DFT results

Crystal; System; Method; Remark; Result
hydroxylated m-HfO2(-111) surface (OH coverage: 2.3 nm⁻² terminal, 2.3 nm⁻² bridging); "band of the O-H stretch of hydrogen-bonded OH bonded to two Hf (the 2nd highest in wavenumber of 3 such; one mode per cell) at the reacting site after the step (O)2HfCl2* + H2O → (O)2HfCl(OH)* + HCl (earlier: HfCl4 binds at O-H and loses Cl as HCl, then the grafted group loses Cl as HCl to another O-H), cell area 1.3 nm²"; PBEsol; "not checked against measurements; the product may have lower forms"; infrared intensity (per cell, field normal to the surface) 30 km/mol
an isolated pair of neutral Ar and Os atoms; lowest electronic state found, spin-unrestricted; scalar-relativistic r2SCAN; -; "net number of unpaired spins (0.7 Å apart) 0.00; net number of unpaired spins (0.8 Å apart) 0.00; net number of unpaired spins (0.9 Å apart) 2; net number of unpaired spins (1 Å apart) 2; net number of unpaired spins (1.1 Å apart) 2; net number of unpaired spins (1.2 Å apart) 2"
isolated neutral B–Bi atom pair; lowest electronic state found, relative to the separated-atom limit; scalar-relativistic MP2; "not checked against measurements; lacks spin-orbit coupling, which matters here"; "interaction energy (1.4 Å apart) 8.176 eV; interaction energy (1.5 Å apart) 4.084 eV; interaction energy (1.6 Å apart) 1.412 eV; interaction energy (1.8 Å apart) -1.248 eV; interaction energy (2 Å apart) -1.893 eV"
amorphous InGaZnO_x (In/Ga/Zn molar ratio 5/1/3); "O atom (bonded to 1 In and 3 Zn; 3.79 Å from the defect) at interstitial H (charge -1; as a hydroxyl; nearest metals Zn at 2.4 Å, In at 2.6 Å, Zn at 2.6 Å, In at 2.7 Å and Zn at 2.9 Å)"; LAK on r2SCAN geometries; "such values missed their lab check; a learned potential made the glass; it may ionize in a larger cell; metals trap two of the electrons, and in HSE06 such forms are almost never as stable as charge +1; includes a lasting rearrangement of the glass"; quadrupole coupling C_Q of ¹⁷O 2.70 MHz
isolated neutral F–Ga atom pair; lowest electronic state found, relative to the separated-atom limit; scalar-relativistic MP2; not checked against measurements; "interaction energy (0.15 Å apart) 9414.3 eV; interaction energy (0.2 Å apart) 5362.7 eV; interaction energy (0.25 Å apart) 3398.1 eV; interaction energy (0.3 Å apart) 2281.3 eV; interaction energy (0.35 Å apart) 1535.0 eV; interaction energy (0.4 Å apart) 1057.9 eV"
gaseous Mo(CH2CHCH2)(SiH3)2Cp(CO); -; ωB97X-D3(BJ); -; dipole moment 4.83 D
bare (0001) face of ruthenium; "reaction [C6H17N2Si]* + Ru(chd)(CO)3 → [C6H17N2Si]Ru(chd)(CO)2* + CO (Ru(chd)(CO)3 = tricarbonyl(1,3-cyclohexadiene)ruthenium) at a full inhibitor layer of bis(dimethylamino)dimethylsilane (bound by SiMe2(NMe2)2 → SiC6H17N2* + ½ H2; 1.9 per nm²), 1.57 nm² supercell"; r2SCAN+rVV10; not checked against measurements; reaction energy (from the separated reactants to the separated products) 1.05 eV
SiO2 on Si0.5Ge0.5(001) strained to Si; Si dangling bond (backed by two Si and one Ge, a model of the Pb1 centre) near the interface, 1.0 Å into the Si0.5Ge0.5 from interface 1, total charge 0, reaction: Si-H → bare Si + H in a nearby bond; HISS + transition-state theory with a kT/h prefactor; "one path at one site in one model; the same calculation in HSE06 missed its lab check"; "log10 of the zero-point-corrected forward rate per second (at 125 °C) -23.2; log10 of the zero-point-corrected forward rate per second (at 400 °C) -8.2; log10 of the zero-point-corrected reverse rate per second (at 125 °C) 4.0; log10 of the zero-point-corrected reverse rate per second (at 400 °C) 7.9"